First-principles data

[r²SCAN+rVV10] BaSrZr2O6 (P4/mmm) (remark: doubtful: it includes the strain energy of another functional's geometry): energy relative to the Amm2 order = 1.028 meV/atom